DFT results

Within HSE06 ΔSCF on r2SCAN+rVV10 geometries, an N atom (in C8H25N4Ti; bonded to H, 2 C and Ti; donating an H bond to O) of reacted Ti(NMe2)4 (turned into C8H25N4Ti (with H from the slab, on O)) on Si3N4(0001) (β phase, OH: 6.0 nm⁻², NH: 6.0 nm⁻²) (θ = 0.67 nm⁻²) (remark: not checked against measurements; the surface is metastable, as it has a lower form; other products may be lower) is found to have a N 1s CLS vs. N bonded to 2 C and Ti in gaseous tetrakis(dimethylamido)titanium(IV) of 2.82 eV.
An N atom (in C10H31N5Ta; bonded to 2 C and Ta; one of 4 alike) of reacted Ta(NMe2)5 (turned into C10H31N5Ta (with H from the slab, on Hf and O)) on (-111)-oriented monoclinic HfO2 after surface hydroxylation (2.3 × 10¹⁴ terminal and 2.3 × 10¹⁴ bridging OH groups/cm²) (θ = 0.76 nm⁻²) was studied in PBEsol ΔSCF on r2SCAN+rVV10 geometries (remark: not checked against measurements; other products may be lower), where its N 1s core-level shift vs. N bonded to 2 C and Ta in gas-phase Ta(NMe2)5, averaged over 5 such atoms equals -0.61 eV.